Simulation summary

compound & space group & system & theory & remark & result \\
\hline
ordered AlSe₀.₅S₀.₅ & - & 2D sheet & PBEsol+D3(BJ)-ATM+SOC & - & frequency of the lowest Γ-point optical mode (negative values denote imaginary frequencies) 67.57 cm^-1 \\
CsO₃Cl & R3m & -0.75% biaxial strain parallel to (112̄0) & PBE+D3(BJ) & - & theoretical band gap E_g 4.96 eV \\
ordered Sn₀.₅Si₀.₅O₂ & F4̄3m & - & r2SCAN & - & theoretical direct gap E_g,dir 3.511 eV \\
Si₂CSn & R3m & pressure: 4 GPa & rev-vdW-DF2 & - & volume 16.1 Å3/atom \\
SnSe & - & sheet & LDA & - & frequency of the lowest Γ-point optical mode (negative values denote imaginary frequencies) 158.2 cm^-1 \\
intermetallic MgAg₂ & Immm & -1.5% axial strain in the [001] direction & LDA & - & average DOS within approximately ±0.2 eV of the Fermi level 0.289 states/eV per atom; average Fermi velocity 12.41 10⁵ m/s; strain-induced change in total energy 0.718 meV/atom; σ (uniaxial, tension positive) -1.326 GPa \\
hexagonal GST147 & - & - & HSE06@PBE & doubtful: the step to a band edge, which was taken from another method's bands, may not hold here & theoretical direct gap E_g,dir 0.303 eV \\
intermetallic HfCoGa₅ & P4/mmm & cell parameters taken from YCoGa₅ & r2SCAN & - & average DOS within approximately ±0.2 eV of the Fermi level 0.375 states/eV per atom \\